Calculated properties

compound, space group, system, theory, remark, result
NbS₂, P3̄m1, -, MS2, -, "near-Fermi-level density of states (DOS, window half-width ≈ 0.2 eV) 0.528 states/eV per atom; average band velocity magnitude at EF 4.945 10⁵ m/s"
NiAs-type MgTe, -, -1% biaxial strain in the (10-10) plane, BLYP, -, hole eff. mass (directional harmonic avg.) 0.273 m0; energy relative to the unstrained structure 1.046 meV/atom; direction-averaged in-plane stress σip (positive for tension) -0.747 GPa
PdTe₂, -, nanosheet, r2SCAN meta-GGA, doubtful, average electron effective mass 1.19 m0
STeZn₂, P3m1, -, Stillinger-Weber (force field), -, V/N 24.3 Å^3/atom
SnGeSi4N8, Pm, +2.4% biaxial strain in the (001) plane, PET-OMAD-S (machine-learned potential), -, energy relative to the unstrained structure 12.60 meV/atom; direction-averaged in-plane stress σip (positive for tension) 7.124 GPa
AlCoMoTi, Pmmm, -3% biaxial strain in the (010) plane, r2SCAN+rVV10, -, "near-Fermi-level density of states (DOS, window half-width ≈ 0.2 eV) 1.011 states/eV per atom; average band velocity magnitude at EF 3.087 10⁵ m/s; energy relative to the unstrained structure 26.47 meV/atom; direction-averaged in-plane stress σip (positive for tension) -10.36 GPa"
NbO₄Ti, Cmmm, +4.5% shear strain between [001] and [010], SevenNet-l3i5 (machine-learned potential), -, energy relative to the unstrained structure 6.241 meV/atom; shear stress σs 3.846 GPa
ZrTiSiGe, Pm, -, r2SCAN+rVV10, doubtful: it includes the strain energy of another functional's geometry, ΔEf -0.78 eV/atom
LuO₃Sc, C2/m, -, GGA-PBE, -, Sc-site bond length averaged over the 6 nearest neighbours 2.179 Å
Al₂Co₂CuIr, P4̄m2, -, GGA-PBEsol, -, "near-Fermi-level density of states (DOS, window half-width ≈ 0.4 eV) 0.988 states/eV per atom; spin polarisation in the vicinity of the Fermi level -59.64 %; highest spin moment of any atom 1.650 Bohr magnetons"
C₃HfV₂, C2/m, on the lattice of HfTa2C3, DFT-LDA, -, "near-Fermi-level density of states (DOS, window half-width ≈ 0.4 eV) 0.583 states/eV per atom"
Fe₃GaMn₃Si, R3m, "+1.5% uniaxial strain along [0001], other dimensions held", MACE-MPA-0 (machine-learned potential), -, energy relative to the unstrained structure 2.581 meV/atom; axial stress under uniaxial loading (tensile positive) 4.627 GPa